Simulation summary

According to DFT (PBEsol), an α-In2Se3-type monolayer of Al2S2Se (S-Al-S-Al-Se from the bottom) (the polar form is the one with its fourfold metal below, in a form that is polar, but stacked as AbBaC, on the polar form's lattice) (remark: not checked against measurements) has a total energy referenced to the polar state of 5.56 meV per 5-atom cell.